{"compound": "amorphous InGaZnO4 of low density (4.75 g/cm³)", "system": "Zn atom (bonded to 4 O; 3.35 Å from the defect) at interstitial H (charge -1; as H on metal; nearest metals Ga at 1.6 Å, Ga at 2.0 Å, Ga at 2.8 Å, Zn at 3.3 Å and In at 3.4 Å)", "method": "r2SCAN meta-GGA", "remark": "such values missed their lab check; a learned potential made the glass; usually not the lowest form at this charge", "quadrupole coupling C_Q of ⁶⁷Zn [MHz]": -18.7, "field-gradient asymmetry η": 0.28}
{"compound": "SiO2 with an amorphous structure", "system": "one triplet O2 molecule, at one cell's bottleneck, in a ring of 7 Si and 7 O atoms, centred 2.25 Å from the nearest atom of the undisturbed glass, closest contact O to O 2.52 Å", "method": "transition-state theory on r2SCAN+rVV10", "remark": "not checked against measurements; a learned potential made the glass; the search can miss sites where the gas takes an electron or reacts; uncertain by an order of magnitude or more", "log10 of the permeability in mol/(m s Pa) (that cell's, dilute gas, 25 °C)": -23.9, "log10 of the permeability in mol/(m s Pa) (that cell's, dilute gas, 200 °C)": -20.8, "log10 of the permeability in mol/(m s Pa) (that cell's, dilute gas, 400 °C)": -19.1, "log10 of the permeability in mol/(m s Pa) (that cell's, dilute gas, 900 °C)": -17.3}